DFT results

formula; system; functional; remark; result
N_O in amorphous In-Ga-Zn-O (In:Ga:Zn = 1:2:1); at an O site originally bonded to Ga at 1.85 Å, Ga at 1.86 Å, In at 2.22 Å; HSE06 (relaxed in HSE06); "a learned potential made the glass; not checked against measurements, and a related check on crystals missed; one site in one model; includes a lasting rearrangement of the glass"; "transition level below conduction band (+1/0) 1.08 eV; transition level below conduction band (0/-1) 0.90 eV; transition level above valence band (+1/-1) 1.83 eV; transition level above valence band (+1/0) 1.74 eV; transition level above valence band (0/-1) 1.92 eV"
self-trapped holes (a peroxide at charge +2) in amorphous In-Ga-Zn oxide (In:Ga:Zn = 10:1:1); on atoms within a few Å of an O site at the top of the valence band, originally bonded to Ga at 1.89 Å, In at 2.10 Å, In at 2.25 Å, In at 2.38 Å; HSE06 (relaxed in HSE06); "a learned potential made the glass; not checked against measurements, and a related check on crystals missed; one site in one model; includes a lasting rearrangement of the glass"; "transition level below conduction band (+2/0) 1.22 eV; transition level below conduction band (+2/+1) 0.86 eV; transition level above valence band (+2/0) 0.98 eV; transition level above valence band (+2/+1) 1.34 eV"
self-trapped holes (a peroxide at charge +2) in amorphous InGaZnO4 (cooled at 3 K/ps); on atoms within a few Å of an O site at the top of the valence band, originally bonded to Ga at 1.86 Å, Zn at 2.01 Å, Ga at 2.08 Å, Zn at 2.16 Å; HSE06; "a learned potential made the glass; not checked against measurements, and a related check on crystals missed; a single hole may be bound too weakly; one site in one model; includes a lasting rearrangement of the glass"; "transition level below conduction band (+2/+1) 1.59 eV; transition level below conduction band (+1/0) 1.89 eV; transition level above valence band (+2/+1) 0.97 eV; transition level above valence band (+1/0) 0.68 eV"
O vacancy in amorphous In–Zn–O with a cation ratio In:Zn of 1:2; 156-atom sample no. 6; r²SCAN; "a learned potential made the glass; not checked against measurements; the RPA puts such levels lower in energy"; transition level below conduction band (+2/0, between each charge's most stable site) -0.54 eV
N_O in amorphous In-Ga-Zn-O (In:Ga:Zn = 2:1:2); at an O site originally bonded to Ga at 1.90 Å, Zn at 2.05 Å, Zn at 2.05 Å, Zn at 2.05 Å; r²SCAN; "a learned potential made the glass; not checked against measurements, and a related check on crystals missed; the RPA puts such levels lower in energy; one site in one model"; transition level below conduction band (+1/-1) -0.06 eV
N dopant at the O site of amorphous In-Ga-O with cation ratio In:Ga = 2:1; at an O site originally bonded to Ga at 1.86 Å, Ga at 1.94 Å, In at 2.26 Å; r²SCAN; "a learned potential made the glass; not checked against measurements, and a related check on crystals missed; the RPA puts such levels lower in energy; one site in one model"; transition level below conduction band (+1/-1) 0.36 eV
F on O's site in amorphous In-Ga oxide (In:Ga = 3:1); at an O site originally bonded to Ga at 1.89 Å, Ga at 1.98 Å, In at 2.15 Å, In at 2.45 Å; HSE06 (relaxed in HSE06); "a learned potential made the glass; not checked against measurements; one site in one model"; transition level below conduction band (+1/-1) -1.56 eV
N on O's site in amorphous In-Ga oxide (In:Ga = 1:1); at an O site originally bonded to Ga at 1.84 Å, Ga at 1.84 Å, In at 2.18 Å; r²SCAN; "a learned potential made the glass; not checked against measurements, and a related check on crystals missed; a single hole may be bound too weakly; one site in one model; includes a lasting rearrangement of the glass"; "transition level below conduction band (+1/0) 0.36 eV; transition level above valence band (+1/0) 1.38 eV"
interstitial O in amorphous In-Ga-Zn oxide (In:Ga:Zn = 3:1:2); at a site where it rests at charge 0 as a peroxide ion, with O bonded to Ga at 1.92 Å, Zn at 1.98 Å, and O bonded to Ga at 2.02 Å, Ga at 2.09 Å; HSE06; "a learned potential made the glass; not checked against measurements, and a related check on crystals missed; a single hole may be bound too weakly; one site in one model"; "transition level below conduction band (0/-1) -0.23 eV; transition level below conduction band (-1/-2) 1.37 eV; transition level above valence band (0/-1) 2.38 eV; transition level above valence band (-1/-2) 0.78 eV"
N on O's site in amorphous In-Ga-Zn oxide (In:Ga:Zn = 2:1:3); at an O site originally bonded to Zn at 1.94 Å, Zn at 1.97 Å, In at 2.12 Å, In at 2.27 Å; HISS; "a learned potential made the glass; not checked against measurements, and a related check on crystals missed; one site in one model"; "transition level below conduction band (+1/-1) 1.18 eV; transition level above valence band (+1/-1) 1.97 eV"
N dopant at the O site of amorphous In-Ga-O with cation ratio In:Ga = 1:5; at an O site originally bonded to Ga at 1.87 Å, Ga at 1.94 Å, In at 2.16 Å; HSE06 (relaxed in HSE06); "a learned potential made the glass; not checked against measurements, and a related check on crystals missed; the RPA puts such levels lower in energy; one site in one model; includes a lasting rearrangement of the glass"; transition level below conduction band (+1/-1) 1.47 eV
O_i in a-In-Ga-Zn-O (In:Ga:Zn = 1:3:6); at a site where it rests at charge 0 as a peroxide ion, with O bonded to Ga at 1.92 Å, Zn at 2.13 Å, Zn at 2.19 Å, and O bonded to Zn at 2.08 Å, Ga at 2.08 Å; DD-PBE0; "a learned potential made the glass; not checked against measurements, and a related check on crystals missed; a single hole may be bound too weakly; one site in one model; includes a lasting rearrangement of the glass; a lower form of another sort isn't counted"; "transition level below conduction band (-1/-2) 2.26 eV; transition level above valence band (-1/-2) 1.39 eV"